Computed values

compound & case & method & remark & surface reaction barrier starting from the adsorbed state [eV] & transition-state energy relative to the separated reactants [eV] \\
\hline
hydroxylated monoclinic HfO2(-111), with 2.3 terminal OH and 2.3 bridging OH per nm² & reaction HfCp(NMe2)3 → Hf(C5H5)(NMe2)2* + NMe2* (HfCp(NMe2)3 = (cyclopentadienyl)tris(dimethylamido)hafnium), 1.31 nm² cell & ωB97M-V//r2SCAN+rVV10 & r2SCAN+rVV10 missed its lab check on barriers & 0.53 & -1.12 \\